DFT results

With r²SCAN, we obtain for rhombohedral Ge3 Mo3 Ni1 Si1 (10-14) (R3, #146) (no spin) a surface energy γ of 1.77 J/m2.

With r²SCAN, we obtain for the (801) surface of Cu4Mg4NiO9 (Cm) (remark: may be polar) a surface energy γ of 1.09 J/m2.

Calculations on tetragonal Be4 Se5 Zn1 (312) (I-4, #82) with r²SCAN yield a surface energy γ of 0.52 J/m2.

With r²SCAN, we obtain for orthorhombic Cd1 S4 Tb2 (121) (Pnma, #62) a surface energy γ of 0.72 J/m2.